DFT results

1. K2CuCoH6 (space group #164): MACE-MPA-0 (machine-learned potential) bulk modulus 32 GPa